| Formula | Symmetry | Method | Result |
|---|---|---|---|
| Ag₂ZnCoF₆ | P2₁/c | r2SCAN+U | electron density of states mass 0.45 m_e; effective density of conduction states at 300 K 7.6e+18 per cm³; distance to the next conduction band of its spin 1.79 eV; hole density of states mass 21 m_e; effective density of valence states at 300 K 2.4e+21 per cm³; distance to the next valence band of its spin 0.00 eV |
| SrCoPoO₅ | C2/c | r2SCAN+U | electron density of states mass 0.50 m_e; effective density of conduction states at 300 K 9e+18 per cm³; distance to the next conduction band of its spin 1.12 eV; hole mass 20 m_e; hole density of states mass 20 m_e; effective density of valence states at 300 K 2.2e+21 per cm³ |